DFT results

Calculations on Co6Fe3Al2In (space group Immm) (-1.5% strain applied along the [100] axis) with SevenNet-0 (machine-learned potential) yield a strain energy of 1.318 meV per atom and a σ_uniaxial (tensile > 0) of -2.327 GPa.
With EAM (force field), we obtain for Co2Pt4AuCu (space group P4mm) (+3% biaxial strain in the (110) plane, other dimensions held) a strain energy of 32.09 meV per atom and a mean in-plane normal stress in the tension-positive convention of 11.74 GPa.
With r2SCAN+D3(BJ), we obtain for ZrTe5 (space group Cmcm) (-0.75% strain applied along the [001] axis) a strain energy of 0.418 meV per atom and a σ_uniaxial (tensile > 0) of -0.495 GPa.
Calculations on Ga2S3 (space group Cm) (+1.6% uniaxial strain along [001], other dimensions held) with r2SCAN yield a strain energy of 0.631 meV per atom and a σ_uniaxial (tensile > 0) of 0.683 GPa.
Calculations on NaBa4Ta3O12 (space group Im-3m) (+4.5% shear strain between [110] and [001]) with MACE-MPA-0 (machine-learned potential) yield a strain energy of 7.124 meV per atom and a shear component of the stress tensor of 3.440 GPa.
With PET-OMat-S (machine-learned potential), we obtain for La5Cd2Sn (space group I4/mcm) (-3.6% biaxial strain in the (001) plane) a strain energy of 7.035 meV per atom and a mean in-plane normal stress in the tension-positive convention of -0.286 GPa.
With PBEsol, we obtain for In3AlN3As (space group Pm) (-1.2% biaxial strain parallel to (100)) a strain energy of 3.533 meV per atom and a mean in-plane normal stress in the tension-positive convention of -2.735 GPa.
Calculations on FeCo3B4 (space group Pm) (uniaxially strained by -2.25% along [010], zero transverse strain) with PET-OMat-S (machine-learned potential) yield a strain energy of 5.724 meV per atom and a σ_uniaxial (tensile > 0) of -10.68 GPa.
Calculations on gamma-TaNO (+1.5% shear, axes [100] and [010]) with r2SCAN yield a strain energy of 0.595 meV per atom and a shear component of the stress tensor of 0.943 GPa.
Calculations on CaPb3 (space group Pm-3m) (-2% biaxial strain parallel to (001)) with PET-OMat-S (machine-learned potential) yield a strain energy of 1.821 meV per atom and a mean in-plane normal stress in the tension-positive convention of -0.556 GPa.
Calculations on Cr2NbWN4 (space group P3m1) (+1.6% biaxial strain in the (0001) plane) with r2SCAN (remark: doubtful) yield a strain energy of 8.807 meV per atom.
Calculations on HfNbCoGe2 (space group C2/m) (under biaxial strain of +2% in the (001) plane, other dimensions fixed) with MACE-MPA-0 (machine-learned potential) yield a strain energy of 14.61 meV per atom and a mean in-plane normal stress in the tension-positive convention of 6.883 GPa.
Calculations on hexagonal Mg2Ni (space group P6_222) (+0.75% shear, axes [11-20] and [1-100]) with MACE-MPA-0 (machine-learned potential) yield a strain energy of 0.095 meV per atom and a shear component of the stress tensor of 0.234 GPa.
Calculations on Ba3Sc2Bi4 (space group C2/m) (-0.75% biaxial strain parallel to (100)) with r2SCAN yield a strain energy of 0.832 meV per atom and a mean in-plane normal stress in the tension-positive convention of -0.368 GPa.
With GAM, we obtain for Ca3SiO (space group Imma) (under biaxial strain of -4.5% in the (010) plane, other dimensions fixed) a strain energy of 45.43 meV per atom and a mean in-plane normal stress in the tension-positive convention of -8.309 GPa.
Calculations on CaS2C2O6F6 (space group R-3) (+1.2% biaxial strain in the (0001) plane) with PET-OMat-S+D3(BJ) (machine-learned potential) yield a strain energy of 0.163 meV per atom and a mean in-plane normal stress in the tension-positive convention of 0.116 GPa.
With PET-MAD-S 1.6 (machine-learned potential), we obtain for Li6UO6 (space group R-3m) (+2% biaxial strain parallel to (0001)) a strain energy of 5.132 meV per atom and a mean in-plane normal stress in the tension-positive convention of 3.485 GPa.
Calculations on Nb3GeO6 (space group P6322) (+0.8% biaxial strain in the (0001) plane) with SevenNet-l3i5 (machine-learned potential) yield a strain energy of 1.514 meV per atom and a mean in-plane normal stress in the tension-positive convention of 2.225 GPa.
With r2SCAN, we obtain for Y4HfRh5 (space group P4/mmm) (+1.5% strain applied along the [001] axis) (remark: doubtful) a strain energy of 2.188 meV per atom.
With PET-OMat-S (machine-learned potential), we obtain for Ni3Co (space group P6_3/mmc) (-2.4% biaxial strain parallel to (0001)) a strain energy of 17.11 meV per atom and a mean in-plane normal stress in the tension-positive convention of -11.21 GPa.
Calculations on RbKCdO2 (space group I4mm) (under biaxial strain of +3% in the (001) plane, other dimensions fixed) with revTPSS yield a strain energy of 5.173 meV per atom and a mean in-plane normal stress in the tension-positive convention of 1.226 GPa.
With optB86b-vdW, we obtain for hexagonal La2O2S (+3% biaxial strain parallel to (0001)) a strain energy of 18.14 meV per atom and a mean in-plane normal stress in the tension-positive convention of 4.774 GPa.
Calculations on RuCoCuAl (space group P4mm) (+4.5% shear, axes [001] and [110]) with MACE-MPA-0 (machine-learned potential) yield a strain energy of 9.879 meV per atom and a shear component of the stress tensor of 5.641 GPa.
Calculations on Ti2Cu3 (space group P4/nmm) (+3.6% biaxial strain parallel to (001)) with EAM (force field) yield a strain energy of 7.872 meV per atom and a mean in-plane normal stress in the tension-positive convention of 2.531 GPa.
With PET-OMat-S (machine-learned potential), we obtain for Pt7Ge (space group Fm-3m) (+1% strain applied along the [110] axis) a strain energy of 0.475 meV per atom and a σ_uniaxial (tensile > 0) of 0.872 GPa.
Calculations on TiV2W (space group Immm) (-3% biaxial strain in the (100) plane) with MACE-MPA-0 (machine-learned potential) yield a strain energy of 22.43 meV per atom and a mean in-plane normal stress in the tension-positive convention of -8.127 GPa.
Calculations on Co4Cu3 (space group I4/mmm) (-1% strain applied along the [100] axis) with MEAM (force field) yield a strain energy of 0.741 meV per atom and a σ_uniaxial (tensile > 0) of -2.084 GPa.
Calculations on ReAu3Cu (space group C2/c) (-1% biaxial strain parallel to (100)) with HSE06 (remark: doubtful) yield a strain energy of 2.896 meV per atom and a mean in-plane normal stress in the tension-positive convention of -2.883 GPa.
Calculations on FeRh4AuGa2 (space group P4/mmm) (-1.5% biaxial strain parallel to (001)) with PBEsol yield a strain energy of 2.250 meV per atom and a mean in-plane normal stress in the tension-positive convention of -1.737 GPa.
Calculations on CoPtNi6Si8 (space group Pm) (-1% biaxial strain in the (001) plane) with GFN1-xTB (tight binding) (remark: doubtful: it relaxed to a cell whose proportions differ from the given one's by over 8%) yield a strain energy of 0.470 meV per atom and a mean in-plane normal stress in the tension-positive convention of -0.924 GPa.
Calculations on FeCu12In3 (space group P4/mmm) (+4.5% strain applied along the [100] axis) with SevenNet-l3i5 (machine-learned potential) yield a strain energy of 5.166 meV per atom and a σ_uniaxial (tensile > 0) of 2.861 GPa.
Calculations on open-framework Si (Si24) (+1.6% strain applied along the [001] axis) with modified Tersoff (force field) (remark: doubtful: it relaxed to a cell whose proportions differ from the given one's by over 8%) yield a strain energy of 2.091 meV per atom and a σ_uniaxial (tensile > 0) of 1.952 GPa.